EAM (force field) gives Ta$_{2}$CoAl$_{3}$ (space group R$\bar{3}$m, #166) (remark: doubtful: it relaxed to a cell whose proportions differ from the given one's by over 8%) a minimum optical phonon frequency ω$_{min}$ at the Γ point (imaginary modes negative) of -48.59 cm⁻¹.
DFT-PBEsol predicts that HfPdCoGa (space group F$\bar{4}$3m, #216) has a minimum optical phonon frequency ω$_{min}$ at the Γ point (imaginary modes negative) of 117.0 cm⁻¹.
DFT-HSE06 predicts that BeCdSi$_{2}$As$_{4}$ (space group I$\bar{4}$, #82) has a minimum optical phonon frequency ω$_{min}$ at the Γ point (imaginary modes negative) of 80.25 cm⁻¹.
SevenNet-l3i5 (machine-learned potential) predicts that Ta$_{4}$Ag (space group I4/m, #87) (remark: doubtful: it relaxed to a cell whose proportions differ from the given one's by over 8%) has a minimum optical phonon frequency ω$_{min}$ at the Γ point (imaginary modes negative) of 76.93 cm⁻¹.
PET-OMat-S (machine-learned potential) gives Mn$_{5}$Mo$_{2}$ (space group I4/mmm, #139) a minimum optical phonon frequency ω$_{min}$ at the Γ point (imaginary modes negative) of 94.28 cm⁻¹.
DFT-PBEsol gives Ta5W4Ru (space group P4/mmm) a minimum optical phonon frequency ω$_{min}$ at the Γ point (imaginary modes negative) of 45.59 cm⁻¹.
SevenNet-0 (machine-learned potential) gives CoPtAl6 (space group R3m) a minimum optical phonon frequency ω$_{min}$ at the Γ point (imaginary modes negative) of 41.66 cm⁻¹.
MACE-MPA-0 (machine-learned potential) predicts that W$_{7}$Ni (space group I4/mmm, #139) has a minimum optical phonon frequency ω$_{min}$ at the Γ point (imaginary modes negative) of 87.09 cm⁻¹.
DFT-r2SCAN gives cubic barium zirconate (-2% (110) biaxial strain) a minimum optical phonon frequency ω$_{min}$ at the Γ point (imaginary modes negative) of 94.15 cm⁻¹, a relative permittivity ε$_{r}$ (electronic contribution, averaged over directions) of 4.492 and a directionally averaged long-wavelength refractive index of 2.119. Experimentally, unstrained BaZrO3 (Pm-3m) has an electronic permittivity of 4.
DFT-HSE06 predicts that LaGa$_{2}$ (space group P6/mmm, #191) (-2% uniaxial strain parallel to [1$\bar{1}$00]) has a minimum optical phonon frequency ω$_{min}$ at the Γ point (imaginary modes negative) of 63.70 cm⁻¹.
MACE-MPA-0 (machine-learned potential) gives Sn3Hg3S2Te4 (space group Pm) a minimum optical phonon frequency ω$_{min}$ at the Γ point (imaginary modes negative) of -63.50 cm⁻¹.
MACE-MPA-0 (machine-learned potential) predicts that Ni$_{2}$Fe (space group P2/m, #10) has a minimum optical phonon frequency ω$_{min}$ at the Γ point (imaginary modes negative) of 113.4 cm⁻¹.
SevenNet-0+D3(BJ) (machine-learned potential) gives ordered BiIn$_{0.5}$Ga$_{0.5}$CO (space group P3m1, #156) a minimum optical phonon frequency ω$_{min}$ at the Γ point (imaginary modes negative) of -40.46 cm⁻¹.
SevenNet-l3i5 (machine-learned potential) predicts that Ni2AgCu2In (space group P-6m2) has a minimum optical phonon frequency ω$_{min}$ at the Γ point (imaginary modes negative) of -66.11 cm⁻¹.
PET-OMAD-S+D3(BJ) (machine-learned potential) gives C$_{4}$H$_{3}$Cl$_{2}$NS (space group P2$_{1}$/c, #14) (under 1.5 GPa) a minimum optical phonon frequency ω$_{min}$ at the Γ point (imaginary modes negative) of 13.11 cm⁻¹.
SG4 gives CaMgSb$_{2}$ (space group I4/mmm, #139) a minimum optical phonon frequency ω$_{min}$ at the Γ point (imaginary modes negative) of -40.71 cm⁻¹.